Simulation summary

Compound; Space group; System; Functional; Result
rock-salt niobium monocarbide; Fm-3m; +1.6% biaxial strain in the (001) plane, other dimensions held; PET-OMat-S (machine-learned potential); "strain energy 12.13 meV atom⁻¹; average in-plane stress (tensile positive) 10.23 GPa"
aluminum antimonide; -; +3% uniaxial strain along [110], other dimensions held; PBE+D3; "strain energy 7.720 meV atom⁻¹; tension-positive uniaxial stress 2.744 GPa"
ScGaN2; R-3m; +1% biaxial strain in the (0001) plane, other dimensions held; DFT (PBE); "strain energy 3.377 meV atom⁻¹; average in-plane stress (tensile positive) 4.965 GPa"
magnesium oxide; -; +2% biaxial strain in the (110) plane; PET-OMat-S (machine-learned potential); "strain energy 8.347 meV atom⁻¹; average in-plane stress (tensile positive) 6.763 GPa"
rock-salt cadmium oxide; -; +1.5% biaxial strain in the (111) plane, other dimensions held; PBE+D3(BJ); "strain energy 5.482 meV atom⁻¹; average in-plane stress (tensile positive) 4.156 GPa"
rhombohedral germanium telluride; -; -1.2% biaxial strain in the (0001) plane; DFT (PBE); "strain energy 2.471 meV atom⁻¹; average in-plane stress (tensile positive) -1.097 GPa"
α-quartz SiO2; P3121; +3.6% uniaxial strain along [0001]; non-SCC DFTB (tight binding); "strain energy 3.258 meV atom⁻¹; tension-positive uniaxial stress 2.371 GPa"
iron diarsenide; Pnnm; +1.5% uniaxial strain along [100]; DFT (r2SCAN); "strain energy 2.982 meV atom⁻¹; tension-positive uniaxial stress 4.304 GPa"
4H-silver; P63/mmc; -1.5% biaxial strain in the (0001) plane; PET-OMat-S (machine-learned potential); "strain energy 4.052 meV atom⁻¹; average in-plane stress (tensile positive) -2.424 GPa"
α-tungsten carbide; -; -2.4% uniaxial strain along [0001]; MACE-MPA-0 (machine-learned potential); "strain energy 14.12 meV atom⁻¹; tension-positive uniaxial stress -18.18 GPa"
zinc-blende ZnSe; F-43m; -1.6% uniaxial strain along [001]; DFT (PBEsol); "strain energy 0.988 meV atom⁻¹; tension-positive uniaxial stress -0.762 GPa"
gallium arsenide; -; -2.4% uniaxial strain along [110]; GFN1-xTB (tight binding); "strain energy 3.506 meV atom⁻¹; tension-positive uniaxial stress -2.014 GPa"